According to r2SCAN + SOC, NbAg7S6 (#7) has a spin splitting of the valence band of 6 meV, an α (VB spin splitting) of 0.12 eV Å and a conduction-band spin splitting Δ_c of 0.00 meV.
According to r2SCAN+rVV10 shifted to the HSE06 gap, Tl2AuInBr6 (P1) has a RI at 589 nm (4° from the c axis) of 2.26, a refractive index at 589 nm in a direction 33° from the b axis of 2.28 and an index of refraction at 40° to the a-axis for a wavelength of 589 nm of 2.38.